Computed values

We ran r²SCAN on hexagonal NiLaSb (#194) and found that its K0 is 88 GPa.
We ran r²SCAN on cubic MoCaSrBaO6 (#216) and found that its volume per atom is 14.4 Å³ per atom.
We ran r²SCAN on tetragonal NiNa2H5 (#123) and found that its theoretical bandgap energy is 0.00 eV.
When chalcopyrite AlAgTe2 is calculated with HSE06, the theoretical bandgap energy is 2.06 eV. Experimentally, it has a band gap of 2.35 eV (chalcopyrite).
We ran HSE06 on Bi2Sn3Te6 (R-3m) (remark: without spin-orbit coupling) and found that its theoretical bandgap energy is 0.56 eV.
We ran r²SCAN on a (21-30) slab of hexagonal AlSc2 (#194) and found that its work function is 3.67 eV.
When 2H-PbI2 (P-3m1) is calculated with HSE06, the theoretical bandgap energy is 2.93 eV. Measurements on it find a band gap of 2.3 eV.
When a (201) slab of monoclinic Mn3Se2S4 (#14) is calculated with r²SCAN (remark: may be polar), the E_surf is 0.55 J/m^2.